Calculated properties

| Compound | Symmetry | Functional | Result |
|---|---|---|---|
| La3Ru2Ga4 | C2/m | r²SCAN | (ρλ)_max (worst transport axis) 42.5 ×10⁻¹⁶ Ω m² |
| K2Ag2TiTe4 | C222 | r²SCAN+rVV10 | distance to the convex hull 0.0 meV/atom; cohesion energy 3.37 eV per atom; theoretical density 4.91 g cm⁻³; DFT+SOC formation energy -0.793 eV per atom |
| Y2O2IBr | P4mm | r²SCAN shifted to the HSE06 gap with spin–orbit coupling | long-wavelength index of refraction 2.06; high-frequency dielectric constant ε∞ 4.24; index of refraction at 589 nm 2.11; long-wavelength refractive-index anisotropy 0.109; birefringence at 589 nm 0.120; V-number 29 |
| Na2AgCaBr5 | Cmc21 | r²SCAN+rVV10 | average QTAIM atomic volume of Na 10.5 Å3; average QTAIM atomic volume of Ag 23.2 Å3; average QTAIM atomic volume of Ca 13.4 Å3; average QTAIM atomic volume of Br 40.3 Å3 |
| Ba2VO4 | I4/mmm | GW (G0W0 from r²SCAN) | calculated energy gap 1.69 eV |
| La2GeS5 | P21/c | r²SCAN+rVV10 | La 5d electron count per atom (filled states) 1.7; La 4f electron count per atom (filled states) 0.2; DOS-weighted average of E − E_VBM over occupied La 4f states -1.28 eV; Ge 4s electron count per atom (filled states) 1.2; DOS-weighted average of E − E_VBM over occupied Ge 4s states -9.70 eV; Ge 4p electron count per atom (filled states) 2.2 |
| NiGa(BO3)2 | P-1 | HSE06 | calculated minimum direct energy gap 2.17 eV |
| CsAgHfS3 | P21/m | r²SCAN+rVV10 | volume per atom 25.3 Å^3/atom |
| ZnGaSn | I4mm | r²SCAN | E_form 0.22 eV per atom |
| Eu2CdTl | Fm-3m | r²SCAN | calculated energy gap 0.00 eV |
| La2Pd2Sn | Immm | r²SCAN | Sn 5s electron count per atom (filled states) 1.3; tin 5s band centre (filled states only, Fermi level at zero) -7.54 eV; Sn 5p electron count per atom (filled states) 2.9; tin 5p band centre (filled states only, Fermi level at zero) -2.21 eV |
| Sc3As2 | Pnma | r²SCAN | R(450 nm) 40 %; R(550 nm) 35 %; R(633 nm) 32 %; R(650 nm) 32 % |
| Sc2Au3Zn5 | Cmc21 | r²SCAN | density of electronic states at εF 0.38 per eV per atom |
| SrLa5In3 | P-62m | r²SCAN | bulk modulus B0 39 GPa |
| Pd8Ga2P | P4/mmm | r²SCAN | P 3p electron count per atom (filled states) 3.5; phosphorus 3p band centre (filled states only, Fermi level at zero) -5.22 eV |
| Sr3LaMg8 | R3m | r²SCAN | (ρλ)_max (worst transport axis) 24.8 ×10⁻¹⁶ Ω m² |